Relaxed structures from a DFT study of interstitial As in MgZn7Se8 (F-43m)

They can include metastable forms and reference structures, such as a clean host or a free molecule. Learned potentials proposed many of the starting structures, and made any amorphous part.

A periodic cell (AsMg4Se32Zn28, atomic moments summing to 0.6 μB), relaxed in r2SCAN with forces of up to 0.15 eV/Å left:
65
Lattice="0 11.4043 0 -11.4043 0 0 0 0 11.4043" pbc="T T T"
Zn -2.867 2.839 0.004
Mg -0.023 11.392 0.015
Se -3.525 6.451 1.056
As -5.261 8.104 1.117
Se -4.291 1.415 1.423
Se -9.935 1.465 1.427
Se -1.311 4.151 1.438
Se -7.131 4.284 1.439
Se -9.978 7.129 1.411
Se -7.288 10.121 1.392
Se -1.491 9.924 1.479
Zn -2.856 0.026 2.85
Zn -5.705 2.861 2.823
Zn -8.526 5.733 2.83
Zn 0.001 8.527 2.848
Zn -8.631 0.055 2.889
Zn -11.316 2.8 2.877
Zn -2.655 5.508 3.06
Zn -5.661 8.661 3.31
Se -7.172 1.485 4.228
Se -9.916 4.269 4.226
Se -1.404 1.434 4.269
Se -4.281 4.234 4.316
Se -1.449 7.182 4.297
Se -10.006 9.98 4.283
Se -7.162 7.112 4.381
Se -4.144 10.068 4.434
Zn -0.008 0.012 5.704
Zn -2.829 2.822 5.719
Zn -8.567 2.865 5.685
Mg -11.399 5.677 5.698
Zn -5.694 5.677 5.747
Zn -8.584 8.587 5.735
Mg -5.763 0.059 5.753
Zn -2.822 8.535 5.815
Se -9.979 1.438 7.112
Se -7.137 4.25 7.112
Se -9.962 7.155 7.116
Se -1.393 9.998 7.146
Se -4.235 1.461 7.152
Se -1.443 4.221 7.16
Se -4.279 7.112 7.166
Se -7.185 9.963 7.182
Zn -2.837 0.025 8.527
Zn -5.712 2.817 8.515
Zn -8.604 5.668 8.483
Zn -11.358 8.564 8.511
Zn -8.581 0.024 8.568
Zn -0.003 2.82 8.566
Zn -2.832 5.666 8.572
Zn -5.737 8.543 8.569
Se -4.257 4.172 9.877
Se -7.266 7.135 9.851
Se -1.337 7.13 9.888
Se -9.972 9.964 9.928
Se -4.271 10.018 9.922
Se -7.139 1.448 9.958
Se -1.469 1.45 9.952
Se -9.976 4.26 9.956
Mg -5.726 5.705 11.28
Zn -2.785 8.58 11.308
Zn -5.746 0.011 11.393
Zn -8.533 2.879 11.401
Zn -11.396 5.677 11.393
Zn -8.575 8.58 11.378

A periodic cell (AsMg8Se64Zn56, charge +2, atomic moments summing to 0.6 μB), relaxed in r2SCAN:
129
Lattice="-11.4043 0 11.4043 0 11.4043 11.4043 -11.4043 11.4043 0" pbc="T T T"
Mg -11.367 11.379 0.012
As -4.634 3.56 2.109
Zn -8.77 5.874 2.933
Zn -11.433 8.576 2.88
Zn -8.533 11.393 2.865
Zn -14.119 11.293 2.99
Se -7.153 7.143 4.26
Se -9.963 9.962 4.282
Se -12.734 12.796 4.301
Se -4.086 4.286 4.358
Mg -11.434 5.709 5.735
Zn -14.234 8.524 5.74
Zn -8.569 8.564 5.736
Zn -2.865 8.567 5.706
Mg -17.048 11.371 5.729
Mg -5.699 11.399 5.703
Zn -8.53 14.24 5.715
Mg -11.368 17.087 5.719
Zn -8.673 2.875 5.818
Zn -5.818 5.762 5.754
Zn -11.346 11.354 5.754
Zn -14.13 14.109 5.794
Se -7.135 4.251 7.142
Se -4.291 7.11 7.11
Se -12.814 9.956 7.15
Se -9.958 12.82 7.147
Se -9.942 7.15 7.169
Se -7.155 9.942 7.166
Se -15.636 12.838 7.191
Se -12.865 15.651 7.161
Zn -11.386 2.875 8.545
Zn -2.868 11.394 8.537
Zn -11.432 14.222 8.529
Zn -14.247 5.711 8.562
Zn -8.555 5.717 8.569
Zn -2.872 5.691 8.556
Zn -11.387 8.541 8.567
Zn -5.719 8.549 8.555
Zn -17.102 8.552 8.555
Zn -19.94 11.386 8.57
Zn -14.234 11.369 8.581
Zn -8.56 11.375 8.553
Zn -17.097 14.243 8.581
Zn -11.402 19.954 8.553
Se -12.865 12.852 9.949
Se -10.06 15.716 9.902
Se -9.953 4.268 9.976
Se -12.821 7.122 9.984
Se -7.149 7.155 9.951
Se -9.939 9.936 9.955
Se -15.678 9.957 9.987
Se -4.291 9.989 9.992
Se -18.523 12.815 9.984
Se -7.145 12.848 9.972
Se -15.646 15.637 9.95
Se -12.861 18.54 9.958
Zn -8.766 14.175 11.238
Zn -14.052 2.881 11.272
Mg -17.07 5.714 11.385
Zn -11.344 5.738 11.37
Zn -14.248 8.546 11.396
Zn -8.549 8.543 11.392
Zn -2.872 8.537 11.404
Zn -19.939 8.564 11.39
Zn -17.092 11.395 11.411
Mg -11.432 11.371 11.395
Zn -5.8 11.359 11.354
Zn -19.939 14.248 11.411
Zn -14.258 14.242 11.408
Mg -17.104 17.093 11.412
Zn -11.456 17.114 11.395
Se -7.595 15.883 12.634
Se -12.743 4.287 12.822
Se -9.95 7.129 12.835
Se -18.525 9.968 12.829
Se -4.053 12.725 12.801
Se -15.678 12.82 12.836
Se -12.842 15.677 12.831
Se -10.062 18.604 12.791
Se -12.864 21.335 12.847
Se -15.633 7.144 12.887
Se -12.875 9.927 12.866
Se -7.13 9.967 12.853
Se -21.323 12.843 12.864
Se -9.986 12.839 12.866
Se -18.558 15.638 12.87
Se -15.648 18.555 12.869
Zn -14.076 5.828 14.228
Zn -17.097 8.572 14.247
Zn -11.39 8.556 14.228
Zn -8.672 11.29 14.229
Zn -6.923 14.317 14.223
Zn -14.258 11.399 14.253
Zn -22.738 14.252 14.254
Zn -17.101 14.25 14.261
Zn -11.447 14.253 14.257
Zn -19.937 17.1 14.262
Zn -14.258 17.104 14.269
Zn -17.099 19.927 14.264
Se -15.649 9.938 15.647
Se -12.797 7.203 15.698
Se -10.015 9.932 15.714
Se -12.842 12.821 15.688
Se -18.555 12.855 15.654
Se -21.32 15.64 15.663
Se -9.985 15.642 15.67
Se -15.678 15.673 15.688
Se -18.522 18.523 15.694
Se -12.865 18.561 15.658
Se -15.634 21.313 15.668
Se -7.364 12.722 15.787
Zn -11.437 11.395 17.111
Zn -14.259 14.257 17.113
Zn -17.091 17.1 17.117
Zn -19.94 19.941 17.124
Se -12.847 9.961 18.544
Se -18.523 15.678 18.543
Se -10.013 12.79 18.573
Se -15.65 12.859 18.57
Se -12.876 15.641 18.583
Se -15.678 18.521 18.554
Se -21.341 18.565 18.576
Se -18.555 21.349 18.563
Zn -17.095 14.261 19.94
Zn -19.94 17.122 19.946
Se -12.792 12.805 21.297
Se -21.339 21.332 21.344
Se -15.626 15.615 21.365
Se -18.553 18.559 21.354

A periodic cell (AsMg4Se32Zn28, charge +1), relaxed in r2SCAN with forces of up to 0.14 eV/Å left:
65
Lattice="0 11.4043 0 -11.4043 0 0 0 0 11.4043" pbc="T T T"
Zn -2.893 8.524 0.009
Mg -5.74 5.662 0.076
Se -3.995 1.251 1.274
Se -7.573 4.33 1.361
Se -1.391 4.303 1.406
Se -10.048 7.224 1.392
Se -1.453 9.893 1.443
Se -7.129 9.969 1.429
Se -10.05 1.434 1.451
Se -4.27 7.141 1.5
Zn -8.693 11.301 2.739
Zn -4.603 2.835 2.838
Zn -2.687 5.842 2.822
Zn -0.038 2.863 2.884
Zn -8.786 5.86 2.914
Zn -11.393 8.61 2.875
Zn -5.723 8.552 2.886
Zn -2.745 11.291 2.911
As -6.699 3.543 3.506
Se -7.512 1.382 4.332
Se -1.395 1.39 4.312
Se -10.056 4.281 4.297
Se -7.153 7.116 4.277
Se -1.422 7.279 4.284
Se -9.969 9.966 4.316
Se -4.28 9.971 4.256
Se -3.816 4.441 4.497
Mg -5.727 0.057 5.682
Zn -5.72 5.634 5.66
Zn -8.529 8.548 5.74
Zn -2.909 8.569 5.737
Zn -0.002 11.361 5.744
Mg -0.063 5.761 5.764
Zn -2.671 2.782 5.882
Zn -8.763 2.899 5.865
Se -7.145 4.263 7.137
Se -4.324 7.114 7.123
Se -1.457 9.965 7.147
Se -10.044 1.378 7.225
Se -4.268 1.478 7.167
Se -9.937 7.178 7.187
Se -7.14 9.972 7.158
Se -1.414 4.281 7.284
Zn -2.893 11.384 8.544
Zn -11.386 2.867 8.614
Zn -5.719 2.862 8.579
Zn -8.53 5.729 8.556
Zn -2.915 5.723 8.583
Zn -5.709 8.537 8.559
Zn -0.022 8.55 8.571
Zn -8.551 11.367 8.578
Se -1.455 1.436 9.893
Se -7.13 1.412 9.987
Se -4.278 4.24 9.993
Se -9.976 4.312 9.972
Se -7.144 7.147 9.981
Se -1.463 7.138 9.977
Se -9.957 9.938 9.951
Se -4.294 9.967 9.986
Zn -8.712 2.718 11.299
Zn -2.741 2.888 11.313
Zn -0.005 5.739 11.377
Zn -8.549 8.565 11.38
Zn -5.734 11.374 11.398
Mg -0.061 11.37 11.374

A periodic cell (AsMg4Se32Zn28, charge +3), relaxed in HSE06:
65
Lattice="0 11.4043 0 -11.4043 0 0 0 0 11.4043" pbc="T T T"
Zn -5.704 0.034 0.035
Zn -2.957 2.973 0.037
Zn -11.361 5.735 0.032
Mg -5.74 5.693 0.016
As -0.854 1.012 1.011
Se -9.934 1.425 1.429
Se -4.256 1.435 1.435
Se -1.368 4.279 1.422
Se -9.922 7.132 1.427
Se -7.095 9.962 1.403
Se -1.358 10.025 1.385
Se -7.175 4.199 1.456
Se -4.254 7.106 1.526
Zn -5.691 2.869 2.868
Zn -8.495 5.714 2.85
Zn -2.793 5.679 2.892
Zn -11.238 8.523 2.905
Zn -5.697 8.575 2.874
Zn -8.492 11.281 2.897
Zn -2.955 0.028 2.971
Zn -11.308 2.968 2.971
Se -7.175 1.458 4.196
Se -1.422 7.218 4.215
Se -1.368 1.421 4.274
Se -9.865 4.299 4.298
Se -4.236 4.273 4.273
Se -7.064 7.119 4.266
Se -4.232 9.926 4.305
Se -9.945 9.981 4.337
Zn -11.359 0.032 5.739
Mg -5.735 0.023 5.686
Zn -8.495 2.85 5.719
Zn -2.792 2.889 5.682
Zn -5.655 5.698 5.703
Mg -0.03 5.692 5.687
Zn -2.811 8.532 5.738
Zn -8.443 8.552 5.689
Se -9.809 7.05 7.047
Se -9.922 1.429 7.133
Se -4.248 1.522 7.107
Se -7.059 4.262 7.12
Se -4.232 7.129 7.131
Se -1.418 4.217 7.212
Se -7.123 9.958 7.183
Se -1.333 9.96 7.209
Zn -3.029 11.345 8.333
Zn -11.249 2.893 8.532
Zn -8.445 5.681 8.549
Zn -2.811 5.728 8.534
Zn -11.05 8.438 8.452
Zn -5.685 8.525 8.526
Zn -5.693 2.866 8.581
Zn -8.551 11.386 8.558
Se -4.233 4.306 9.93
Se -7.1 1.404 9.964
Se -1.38 1.402 10.014
Se -9.947 4.337 9.977
Se -7.132 7.188 9.951
Se -1.337 7.212 9.956
Se -9.976 9.997 9.994
Se -4.22 9.994 9.993
Mg -1.112 10.129 10.117
Zn -8.504 2.893 11.289
Zn -3.037 8.329 11.344
Zn -8.555 8.559 11.388

A periodic cell (AsMg4Se32Zn28, charge +2, net moment 1 μB), relaxed in HSE06:
65
Lattice="0 11.4043 0 -11.4043 0 0 0 0 11.4043" pbc="T T T"
Se -1.786 4.486 1.198
Se -9.67 1.403 1.439
Se -4.288 1.402 1.407
Se -7.092 4.265 1.423
Se -9.959 7.117 1.433
Se -4.286 7.247 1.405
Se -7.139 9.973 1.391
Se -1.416 9.975 1.444
As -10.317 3.622 2.069
Zn -5.669 2.856 2.831
Zn -1.188 2.875 2.817
Zn -8.347 5.864 2.809
Zn -11.4 8.556 2.827
Zn -5.709 8.604 2.828
Zn -2.938 11.297 2.812
Zn -3.021 5.853 2.903
Zn -8.403 11.289 2.994
Se -1.435 7.145 4.21
Se -7.051 1.429 4.258
Se -9.67 4.252 4.287
Se -4.284 4.28 4.283
Se -7.054 7.198 4.316
Se -9.967 9.949 4.27
Se -4.243 9.897 4.266
Se -1.61 1.277 4.412
Zn -5.682 5.713 5.729
Mg 0.001 5.695 5.65
Zn -8.55 8.549 5.733
Zn -2.814 8.527 5.705
Zn -11.314 11.349 5.741
Mg -5.645 11.358 5.734
Zn -8.4 2.696 5.806
Zn -2.941 2.876 5.797
Se -9.963 1.413 7.144
Se -1.418 4.244 7.119
Se -7.136 4.299 7.121
Se -9.961 7.129 7.127
Se -4.251 7.136 7.124
Se -1.406 9.981 7.109
Se -4.248 1.424 7.196
Se -7.147 9.94 7.153
Zn -11.401 2.856 8.535
Zn -5.71 2.863 8.495
Zn -2.81 5.714 8.514
Zn -5.689 8.55 8.543
Zn -11.385 8.563 8.531
Zn -8.549 11.357 8.55
Zn -8.564 5.718 8.552
Zn -2.816 11.384 8.561
Se -7.054 1.373 9.899
Se -1.435 1.472 9.944
Se -4.284 4.284 9.851
Se -1.409 7.148 9.948
Se -7.166 7.165 9.925
Se -9.965 4.255 9.977
Se -9.963 9.964 9.967
Se -4.248 9.968 9.955
Zn -3.021 2.776 11.237
Zn -8.35 2.883 11.229
Mg -5.672 5.745 11.35
Zn -11.359 5.763 11.33
Mg -11.402 0.037 11.398
Zn -8.561 8.541 11.375
Zn -2.811 8.582 11.38
Zn -5.684 11.358 11.378

A periodic cell (AsMg4Se32Zn28, charge +1), relaxed in HSE06:
65
Lattice="0 11.4043 0 -11.4043 0 0 0 0 11.4043" pbc="T T T"
Mg -11.36 0.062 0.022
Zn -11.385 5.643 0.044
Se -1.886 4.472 1.212
Se -9.58 1.385 1.377
Se -4.303 1.393 1.389
Se -7.043 4.286 1.401
Se -9.959 7.123 1.43
Se -4.288 7.279 1.409
Se -7.138 9.971 1.381
Se -1.414 9.981 1.44
As -10.405 3.529 2.171
Zn -5.666 2.863 2.825
Zn -8.334 5.852 2.781
Zn -11.392 8.557 2.827
Zn -5.722 8.609 2.825
Zn -2.958 11.292 2.795
Zn -1.115 2.836 2.856
Zn -3.03 5.854 2.89
Zn -8.412 11.304 2.971
Se -1.428 7.136 4.21
Se -7.045 1.427 4.259
Se -9.566 4.319 4.31
Se -4.303 4.298 4.295
Se -7.06 7.215 4.306
Se -4.245 9.88 4.259
Se -9.975 9.973 4.275
Se -1.704 1.253 4.436
Mg -11.357 5.664 5.625
Zn -5.699 5.734 5.726
Zn -2.805 8.523 5.702
Zn -8.558 8.557 5.723
Zn -11.37 11.381 5.711
Mg -5.633 11.36 5.731
Zn -8.407 2.716 5.792
Zn -2.962 2.89 5.802
Se -9.973 1.413 7.119
Se -1.414 4.247 7.108
Se -7.135 4.308 7.123
Se -9.963 7.141 7.128
Se -4.243 7.136 7.126
Se -1.403 9.97 7.12
Se -4.249 1.428 7.214
Se -7.151 9.941 7.152
Zn -11.393 2.859 8.532
Zn -5.724 2.863 8.488
Zn -2.788 5.723 8.521
Zn -5.688 8.551 8.541
Zn -8.558 11.37 8.537
Zn -8.574 5.72 8.553
Zn -11.399 8.542 8.55
Zn -2.808 11.385 8.567
Se -4.286 4.279 9.813
Se -7.064 1.383 9.882
Se -7.166 7.171 9.922
Se -1.429 1.475 9.951
Se -9.962 4.257 9.97
Se -1.377 7.11 9.982
Se -9.963 9.965 9.952
Se -4.245 9.965 9.957
Zn -3.029 2.794 11.235
Zn -8.343 2.906 11.247
Mg -5.631 5.757 11.334
Zn -8.574 8.543 11.372
Zn -2.791 8.57 11.369
Zn -5.701 11.366 11.359

A periodic cell (AsMg4Se32Zn28, net moment 1 μB), relaxed in HSE06:
65
Lattice="0 11.4043 0 -11.4043 0 0 0 0 11.4043" pbc="T T T"
Se -4.29 1.367 1.363
Se -9.998 1.467 1.438
Se -7.29 4.262 1.408
Se -1.465 4.273 1.388
Se -10.036 7.153 1.364
Se -4.315 7.208 1.42
Se -7.185 10.006 1.371
Se -1.504 9.956 1.395
Zn -5.821 2.7 2.672
Zn -2.769 5.843 2.744
Zn -8.588 0.022 2.818
Zn -0.054 2.858 2.848
Zn -8.669 5.726 2.832
Zn -5.799 8.582 2.83
Zn -11.375 8.655 2.775
Zn -2.902 11.345 2.831
As -5.027 4.677 3.77
Se -1.378 1.29 4.226
Se -7.219 1.458 4.232
Se -10.035 4.263 4.247
Se -7.363 7.298 4.223
Se -1.405 7.327 4.172
Se -4.313 9.939 4.227
Se -10 10.036 4.244
Se -3.07 4.601 5.002
Mg -5.751 0.004 5.674
Zn -8.615 2.876 5.684
Mg -0.162 5.692 5.677
Zn -5.966 5.908 5.664
Zn -8.699 8.63 5.74
Zn -2.897 8.555 5.678
Zn -11.402 11.35 5.723
Zn -2.528 2.491 5.964
Se -9.979 1.401 7.122
Se -7.183 4.304 7.096
Se -10.041 7.141 7.131
Se -4.329 7.119 7.087
Se -7.189 9.949 7.141
Se -1.469 9.967 7.125
Se -4.289 1.41 7.187
Se -1.298 4.179 7.38
Zn -5.744 2.889 8.524
Zn -8.613 5.716 8.523
Zn -2.899 5.661 8.518
Zn -5.731 8.535 8.511
Zn -0.052 8.534 8.55
Zn -8.56 11.39 8.544
Zn -2.885 11.36 8.574
Zn -11.29 2.753 8.696
Se -7.158 1.445 9.944
Se -4.301 4.251 9.942
Se -7.195 7.16 9.908
Se -9.985 9.946 9.913
Se -4.334 9.958 9.948
Se -1.495 1.423 9.961
Se -9.972 4.302 10.006
Se -1.496 7.12 9.951
Zn -5.75 11.392 11.346
Zn -8.606 2.835 11.376
Zn -2.894 2.85 11.375
Mg -5.774 5.699 11.4
Zn -0.059 5.708 11.372
Zn -8.588 8.551 11.358
Zn -2.896 8.561 11.358
Mg -0.016 11.394 11.389

A periodic cell (AsMg4Se32Zn28, charge -1), relaxed in HSE06:
65
Lattice="0 11.4043 0 -11.4043 0 0 0 0 11.4043" pbc="T T T"
Zn -8.537 2.869 0.052
Se -4.378 7.388 1.219
Se -4.299 1.388 1.391
Se -1.493 4.318 1.401
Se -10.037 7.153 1.371
Se -7.222 10.034 1.357
Se -1.492 9.991 1.391
Se -10.008 1.503 1.456
Se -7.204 4.283 1.473
Zn -2.976 5.941 2.593
Zn -8.609 0.039 2.826
Zn -5.708 2.779 2.838
Zn -8.655 5.728 2.84
Zn -5.814 8.6 2.789
Zn -0.01 8.637 2.776
Zn -2.897 11.368 2.843
Zn -0.097 2.889 2.874
As -4.735 4.746 3.725
Se -1.516 7.309 4.078
Se -7.223 1.465 4.235
Se -7.324 7.279 4.214
Se -4.329 9.945 4.211
Se -10.009 10.012 4.235
Se -1.404 1.314 4.273
Se -10.049 4.277 4.254
Se -3.001 4.544 5.303
Mg -0.428 5.556 5.572
Zn -5.863 5.813 5.561
Zn -8.617 2.888 5.687
Zn -2.919 8.538 5.66
Zn -8.728 8.558 5.721
Zn -11.403 11.346 5.71
Mg -5.779 11.387 5.67
Zn -2.501 2.461 6.138
Se -10.138 7.055 7.023
Se -9.961 1.382 7.127
Se -7.163 4.312 7.072
Se -4.337 7.122 7.098
Se -7.225 9.914 7.121
Se -1.469 9.954 7.105
Se -4.329 1.353 7.22
Se -1.169 4.132 7.556
Zn -8.658 5.714 8.449
Zn -5.753 2.886 8.52
Zn -2.883 5.623 8.483
Zn -5.739 8.536 8.501
Zn -0.037 8.49 8.497
Zn -8.545 11.373 8.545
Zn -2.864 11.355 8.567
Zn -11.184 2.682 8.811
Se -4.3 4.242 9.939
Se -1.486 7.125 9.934
Se -7.24 7.154 9.861
Se -9.994 9.924 9.887
Se -4.357 10.007 9.911
Se -1.487 1.395 9.995
Se -7.169 1.451 9.958
Se -9.904 4.308 10.061
Zn -8.596 8.541 11.349
Zn -2.852 8.656 11.27
Zn -5.745 0.012 11.363
Zn -2.885 2.858 11.399
Mg -5.786 5.722 11.362
Zn -0.061 5.705 11.373
Mg -11.378 11.391 11.399

A periodic cell (AsMg4Se32Zn28, charge -3), relaxed in HSE06:
65
Lattice="0 11.4043 0 -11.4043 0 0 0 0 11.4043" pbc="T T T"
Zn -5.721 0.021 0.011
Zn -2.874 2.884 0.016
Zn -0.017 5.7 0.05
Mg -5.762 5.668 0.355
Se -7.512 3.924 0.965
Se -4.108 7.419 1.321
Se -10.053 1.401 1.435
Se -4.298 1.451 1.429
Se -9.937 7.102 1.439
Se -7.138 9.99 1.408
Se -1.49 4.321 1.458
Se -1.414 9.999 1.486
Zn -5.803 3.035 2.733
Zn -8.232 5.661 2.744
Zn -8.558 0.018 2.821
Zn -11.4 2.925 2.838
Zn -2.86 0.047 2.874
Zn -5.747 8.45 2.9
Zn -0.011 8.492 2.853
As -5.823 5.396 3.013
Zn -3.223 5.606 2.961
Se -7.152 1.48 4.189
Se -9.876 4.31 4.172
Se -1.518 7.128 4.211
Se -10.048 10.039 4.235
Se -1.304 1.374 4.271
Se -4.23 9.976 4.251
Se -7.347 7.524 4.498
Se -3.834 3.881 4.641
Zn -5.599 5.612 5.412
Zn -8.525 2.895 5.648
Mg -11.369 5.734 5.633
Mg -5.657 0.087 5.672
Zn -2.851 8.543 5.693
Zn -11.384 11.385 5.714
Zn -8.685 8.835 5.846
Zn -2.479 2.64 5.998
Se -9.959 1.44 7.106
Se -7.084 4.322 7.065
Se -4.294 7.095 7.072
Se -1.42 9.976 7.142
Se -9.951 7.194 7.17
Se -7.087 10.043 7.203
Se -4.21 1.442 7.255
Se -1.324 4.335 7.263
Zn -8.501 5.714 8.534
Zn -5.707 8.49 8.536
Zn -8.553 11.396 8.523
Zn -11.391 2.831 8.554
Zn -5.699 2.933 8.562
Zn -2.9 5.718 8.569
Zn -0.013 8.521 8.558
Zn -2.859 11.373 8.583
Se -7.115 1.369 9.871
Se -1.467 1.462 9.949
Se -10.064 4.33 9.881
Se -9.946 9.939 9.923
Se -4.308 10.001 9.941
Se -4.293 4.32 10.019
Se -7.11 7.115 9.996
Se -1.421 7.145 9.981
Zn -8.846 2.595 11.076
Zn -2.762 8.714 11.321
Zn -8.547 8.529 11.398
Mg -0.025 11.371 11.368

A periodic cell (AsMg4Se32Zn28, charge +3), relaxed in DD-RSH-CAM:
65
Lattice="0 11.4043 0 -11.4043 0 0 0 0 11.4043" pbc="T T T"
Zn -5.699 0.031 0.032
Zn -2.96 2.975 0.029
Zn -11.366 5.741 0.03
Mg -5.747 5.691 0.017
As -0.864 1.01 1.009
Se -9.952 1.406 1.41
Se -4.251 1.432 1.433
Se -7.172 4.2 1.448
Se -1.365 4.271 1.418
Se -9.924 7.133 1.428
Se -7.093 9.961 1.402
Se -1.353 10.03 1.371
Se -4.269 7.087 1.529
Zn -8.493 5.714 2.849
Zn -5.689 2.866 2.865
Zn -2.788 5.674 2.892
Zn -11.242 8.527 2.902
Zn -5.695 8.576 2.877
Zn -8.498 11.28 2.893
Zn -2.958 0.019 2.973
Zn -11.3 2.97 2.973
Se -7.173 1.451 4.197
Se -1.416 7.212 4.222
Se -1.364 1.416 4.266
Se -9.868 4.308 4.307
Se -4.235 4.271 4.271
Se -7.063 7.117 4.266
Se -4.24 9.93 4.323
Se -9.949 9.982 4.341
Zn -11.364 0.03 5.745
Mg -5.741 0.026 5.684
Zn -8.494 2.849 5.719
Zn -2.786 2.889 5.676
Zn -5.652 5.698 5.703
Mg -0.032 5.692 5.686
Zn -2.804 8.536 5.746
Zn -8.439 8.554 5.688
Se -9.808 7.036 7.033
Se -9.923 1.429 7.134
Se -4.263 1.526 7.088
Se -7.058 4.261 7.12
Se -4.231 7.131 7.134
Se -1.411 4.224 7.206
Se -7.115 9.966 7.181
Se -1.33 9.961 7.23
Zn -3.039 11.361 8.325
Zn -11.034 8.432 8.445
Zn -11.251 2.892 8.535
Zn -2.802 5.737 8.537
Zn -5.678 8.532 8.532
Zn -5.691 2.869 8.583
Zn -8.442 5.681 8.55
Zn -8.553 11.385 8.561
Se -4.24 4.322 9.934
Se -7.098 1.402 9.964
Se -1.374 1.386 10.021
Se -9.952 4.34 9.979
Se -7.125 7.186 9.959
Se -1.333 7.231 9.958
Se -9.99 10.007 10.005
Se -4.205 9.998 9.998
Mg -1.114 10.125 10.113
Zn -8.508 2.89 11.287
Zn -3.044 8.322 11.361
Zn -8.556 8.562 11.388

A periodic cell (AsMg4Se32Zn28, charge +2, net moment 1 μB), relaxed in DD-RSH-CAM:
65
Lattice="0 11.4043 0 -11.4043 0 0 0 0 11.4043" pbc="T T T"
Se -1.792 4.501 1.185
Se -9.699 1.404 1.446
Se -4.272 1.403 1.412
Se -7.077 4.272 1.417
Se -9.962 7.115 1.438
Se -4.297 7.251 1.397
Se -7.143 9.982 1.389
Se -1.414 9.983 1.442
As -10.304 3.635 2.055
Zn -5.661 2.856 2.831
Zn -1.21 2.881 2.811
Zn -8.346 5.861 2.811
Zn -11.4 8.559 2.829
Zn -5.719 8.603 2.827
Zn -2.933 11.293 2.826
Zn -3.025 5.863 2.898
Zn -8.405 11.294 3.001
Se -1.43 7.14 4.212
Se -7.035 1.422 4.267
Se -9.698 4.244 4.286
Se -4.272 4.276 4.283
Se -7.053 7.188 4.319
Se -9.965 9.948 4.277
Se -4.251 9.89 4.27
Se -1.593 1.277 4.413
Mg -11.403 5.696 5.65
Zn -5.676 5.71 5.729
Zn -8.549 8.542 5.734
Zn -2.811 8.525 5.708
Zn -11.316 11.353 5.739
Mg -5.639 11.353 5.741
Zn -8.403 2.688 5.8
Zn -2.935 2.863 5.8
Se -9.965 1.411 7.144
Se -1.414 4.246 7.11
Se -7.142 4.3 7.111
Se -9.967 7.122 7.125
Se -4.247 7.132 7.126
Se -1.404 9.98 7.111
Se -4.253 1.42 7.204
Se -7.149 9.941 7.152
Zn -11.401 2.857 8.532
Zn -5.72 2.863 8.492
Zn -8.563 5.715 8.549
Zn -2.807 5.713 8.512
Zn -5.688 8.548 8.543
Zn -11.386 8.563 8.53
Zn -8.549 11.358 8.553
Zn -2.814 11.382 8.563
Se -4.296 4.291 9.844
Se -7.054 1.37 9.905
Se -1.431 1.473 9.949
Se -1.407 7.146 9.947
Se -7.167 7.164 9.928
Se -9.964 4.25 9.976
Se -9.966 9.967 9.971
Se -4.249 9.966 9.959
Zn -3.024 2.785 11.228
Zn -8.347 2.88 11.232
Zn -11.356 5.765 11.328
Mg -5.667 5.75 11.343
Mg -11.402 0.039 11.396
Zn -8.562 8.543 11.378
Zn -2.807 8.582 11.378
Zn -5.676 11.362 11.382

A periodic cell (AsMg4Se32Zn28, charge +1), relaxed in DD-RSH-CAM:
65
Lattice="0 11.4043 0 -11.4043 0 0 0 0 11.4043" pbc="T T T"
Mg -11.355 0.069 0.028
Zn -11.382 5.641 0.047
Se -1.899 4.486 1.199
Se -9.592 1.391 1.388
Se -4.296 1.392 1.392
Se -7.029 4.294 1.394
Se -9.961 7.122 1.431
Se -4.297 7.282 1.398
Se -7.145 9.976 1.378
Se -1.404 9.993 1.434
As -10.406 3.531 2.169
Zn -1.143 2.844 2.847
Zn -5.663 2.863 2.824
Zn -8.335 5.846 2.776
Zn -11.393 8.558 2.826
Zn -5.728 8.612 2.824
Zn -2.957 11.285 2.801
Zn -3.035 5.864 2.888
Zn -8.412 11.307 2.978
Se -1.418 7.126 4.214
Se -7.031 1.42 4.266
Se -9.576 4.309 4.304
Se -4.296 4.295 4.295
Se -7.062 7.211 4.308
Se -4.253 9.879 4.27
Se -9.977 9.97 4.276
Se -1.7 1.247 4.441
Mg -11.351 5.659 5.618
Zn -5.696 5.733 5.726
Zn -2.8 8.52 5.702
Zn -8.559 8.555 5.724
Zn -11.369 11.38 5.712
Mg -5.631 11.358 5.733
Zn -8.407 2.709 5.789
Zn -2.962 2.884 5.809
Se -9.975 1.412 7.121
Se -7.142 4.311 7.118
Se -1.404 4.253 7.096
Se -9.972 7.131 7.119
Se -4.24 7.136 7.128
Se -7.146 9.948 7.145
Se -1.401 9.968 7.122
Se -4.257 1.417 7.216
Zn -11.394 2.86 8.531
Zn -5.73 2.864 8.485
Zn -2.781 5.724 8.52
Zn -5.688 8.552 8.541
Zn -8.559 11.369 8.539
Zn -8.576 5.721 8.553
Zn -11.397 8.542 8.551
Zn -2.803 11.385 8.57
Se -4.295 4.289 9.81
Se -7.066 1.382 9.886
Se -7.161 7.164 9.928
Se -1.419 1.47 9.961
Se -9.963 4.255 9.971
Se -1.37 7.107 9.985
Se -9.972 9.975 9.962
Se -4.242 9.964 9.958
Zn -3.033 2.796 11.226
Zn -8.344 2.911 11.254
Mg -5.626 5.76 11.331
Zn -8.576 8.543 11.37
Zn -2.783 8.572 11.368
Zn -5.698 11.366 11.36
